Si₃H₈* → SiH₃SiH₂* + SiH₃* on Ni-precovered, Si-terminated NiSi₂(111) (15.6 Ni/nm²), surface cell area 1.15 nm² by rev-vdW-DF2 (remark: the barrier may be far too high, as the path may not begin at the reactant's lowest pose; the saddle is mainly another motion than the bond's breaking) -> Si–Si separation in the transition state of the bond undergoing scission 2.38 angstrom, TS imaginary mode frequency with a frozen slab (absolute value) 87 cm⁻¹, net Bader charge of the adsorbate at the transition state 0.00 e, zero-point vibrational energy correction to the forward reaction barrier -0.06 eV